First-principles data

Crystal & Space group & Case & Functional & Remark & Result \\
\hline
PtSSe on PtSe2 with the Se plane at the interface (Se-Pt-S upward), AbC AbC stacking & - & site order bottom to top, uppercase = anion, coherently strained layers & rev-vdW-DF2 & not checked against measurements; sensitive to the choice of valence shells & van der Waals gap (distance between facing atomic planes) 2.687 Å \\
Al2O3 & R-3c & cleavage through a sheet of interstitial H in the (01-12) plane, corundum-type structure, 2.05 H per nm² or 1 per 2 primitive cells of the plane, neutral cell, cut between atomic planes 1.35 Å apart, with O outermost on both sides & HSE06 on r2SCAN geometries & not checked against measurements; may depend on the slab's thickness & change in relaxed work of separation per H atom (bulk-to-surface segregation energy, negative if embrittling) -2.19 eV; relative change in relaxed work of separation with respect to the pure crystal -19.8 %; relaxed cleavage energy (sum over both faces) 2.92 J m-2 \\
bare (11-20) face of AlN & - & reaction GaCl3(g) → GaCl2* + Cl* (dissociative adsorption; GaCl2 goes to the Al atom and Cl to the N atom) at two bonded surface atoms (bare Al and bare N), A_cell = 1.07 nm² & HSE06-D3(BJ)//r2SCAN+rVV10 & not checked against measurements; other bonds change too & reaction energy ΔEr with respect to the isolated reactants -1.28 eV \\
monoclinic HfO2 & P21/c & Mg on Hf's site next to N on O's site, charge 0, spin 1/2, on the O site with 3 Hf at a mean 2.08 Å, about C1 symmetry, nucleus: O with 3 Hf at 2.14 to 2.18 Å and 1 Mg at 2.29 Å, 2.67 Å from the atom with the most spin & HSE06 & - & ¹⁷O isotropic hyperfine coupling constant -7.26 MHz; ¹⁷O dipolar hyperfine coupling T (A∥ = a_iso + 2T) -3.34 MHz; N↑ − N↓ in the atom's Voronoi cell 0.019 electrons; Ns↑ − Ns↓ in the atom's PAW sphere 0.001 electrons; site-projected net spin of p character (PAW sphere) 0.015 electrons \\
GaSb (F-43m) with Zn on 3.12% of the Ga sites (5.5×10²⁰ cm⁻³) & - & periodic array of neutral dopants, at the undoped r2SCAN+rVV10 lattice, no spin-orbit coupling & r²SCAN & not checked against measurements & valence band maximum relative to the Fermi level in the undoped crystal with the same hole density and a uniform neutralising background 0.253 eV \\
gas-phase dissociative ionization e⁻ + Nb(iPr)Cl4 → NbCl4⁺ + iPr + 2 e⁻ & - & - & ωB97M-V//ωB97X-D3(BJ) & not checked against measurements & reaction threshold energy from thermochemistry at 0 K 9.25 eV \\
non-crystalline In–Ga–Zn oxide with [In]:[Ga]:[Zn] = 3:1:1 & - & O atom (bonded to 2 In and 1 Zn; 3.01 Å from the defect) at an O vacancy (charge +2; the missing O was bonded to 3 In; nearest metals In at 2.4 Å, In at 2.5 Å, In at 3.0 Å, Zn at 3.1 Å and In at 3.2 Å) & r²SCAN & not checked against measurements; a learned potential made the glass; without the cell's charged background, about 0.2 eV higher per unit of positive charge; with the core hole its sign may differ & O 1s binding energy shift in the initial-state approximation, relative to the O mean in the pristine film 0.26 eV; O 1s binding energy shift in the initial-state approximation, relative to the same atom without the defect 0.21 eV \\
lattice diffusion of Cl in fcc Rh & - & - & r²SCAN & this method missed its lab check & total activation energy for diffusion 2.73 eV \\
OH/Si(111) at 1 ML coverage (one OH atop each surface Si) & - & band of the bend of OH bonded to Si (mixed with the motion of the slab's own bonds; Si-O stretch of OH bonded to Si; 9 modes per cell), 1.2 nm² per periodic cell & GGA-PBEsol & an idealized termination & intensity-weighted band center in the harmonic approximation 919 cm-1 \\
interstitial O near the monoclinic HfO2(001)/amorphous SiO2 interface & - & 5.5 Å from interface 1 in a-SiO2, bonded to 1 O for q = +2 and to 2 Si for q = -2 & HSE06 & one site in one model; a metastable level; includes a wider rearrangement of the stack; the defect moves or rebonds away from this site; its depth differs with its charge; this method missed its lab check; includes rebonding & ΔQ (+2/+1) 14.4 amu^½ Å \\
bilayer of a-HfO2 on top of a-In3GaZn2O8 & - & interstitial O (charge 0; 1.0 Å into the amorphous HfO2 from the interface; nearest its centre are O at 0.0 Å, O at 1.4 Å and Zn at 2.1 Å) in a stack & PBEsol on HSE06 geometries & atoms' shifts narrowly missed their lab check; one small model of the interface & defect-induced Hf 4f BE shift in the initial-state approximation (one atom, 3.4 Å from the defect center) -0.09 eV; defect-induced O 1s BE shift in the initial-state approximation (one atom, 3.5 Å from the defect center) 0.12 eV; defect-induced In 3d BE shift in the initial-state approximation (one atom, 3.5 Å from the defect center) -0.04 eV; defect-induced O 1s BE shift in the initial-state approximation (one atom, 3.6 Å from the defect center) 0.01 eV \\
AlP & F-43m & Mg substituting for Al at the Al core of a 30° Shockley partial, Burgers vector 1/6⟨112⟩, line along ⟨110⟩, glide plane (111), core structure: glide set, with its core atoms paired along the line, one defect per 15.5 Å of line & HSE06 on r2SCAN geometries & the same calculation in r2SCAN missed its lab check in Si; includes the potential of a charged line, which depends on the cell & binding energy to the dislocation (positive = attractive) at a Fermi level 1.21 eV above the VBM 1.17 eV; binding energy to the dislocation (positive = attractive) at a Fermi level 2.28 eV above the VBM 0.18 eV \\